DFT results

We ran r²SCAN+rVV10 on a surface O atom (bonded to 3 Zr, and to Hf of the adsorbate; 0.9 Å below the adsorbate-free surface's top heavy atom) beside the adsorbed product of the step O-Hf(C5H5)(NMe2)2* + H2O → O-Hf(C5H5)(NMe2)(OH)* + HNMe2 (earlier: HfCp(NMe2)3 binds at O-H and loses NMe2 as HNMe2) on hydroxylated monoclinic ZrO2(-111), with 4.5 bridging OH per nm² (coverage 0.75 per nm²) (remark: the product may have lower forms) and found that its shortest O–Zr bond length is 2.22 Å, its d_max(O–Zr) is 2.28 Å and its substrate–adsorbate bond distance d(O–Hf) is 2.17 Å.